TiZrSi$_2$N$_4$O$_2$ in #1
functional: PBEsol
remark: doubtful: the cell and its end members may not have kept one structure
energy of mixing from TiSiN2O and ZrSiN2O in the Cc structure: 11.17 meV/atom